Simulation summary

HSE06 predicts that Be4P2S (I-4m2) has a calculated Eg of 1.71 eV.